First-principles data

Q: What does HSE06 give for interstitial Y in YWN3 (P21/m)?
A: The transition level above valence band (+3/+2) is 1.76 eV, the transition level below conduction band (+3/+2) is 0.63 eV, the transition level above valence band (+2/+1) is 2.08 eV, the transition level below conduction band (+2/+1) is 0.31 eV, the transition level above valence band (+1/0) is 2.22 eV and the transition level below conduction band (+1/0) is 0.16 eV.

Q: What does HSE06 give for Sr replacing Ag in AgCuZnSnTe4 (#82)?
A: The transition level above valence band (+1/0) is 0.44 eV and the transition level below conduction band (+1/0) is 0.00 eV.

Task: estimate the r²SCAN+rVV10 with HSE06 band edges result for Ga vacancy in GaAlSb2 (R3m).
Answer: transition level above valence band (0/-1) 0.03 eV, transition level below conduction band (0/-1) 1.02 eV, transition level above valence band (-1/-2) 0.49 eV, transition level below conduction band (-1/-2) 0.56 eV, transition level above valence band (-2/-3) 0.72 eV and transition level below conduction band (-2/-3) 0.33 eV

Task: estimate the HSE06 result for Cd replacing Ga adjacent to Li replacing Ga in GaN (remark: the host may rearrange around Cd_Ga–Li_Ga(0)).
Answer: transition level above valence band (0/-2) 1.12 eV and transition level below conduction band (0/-2) 2.08 eV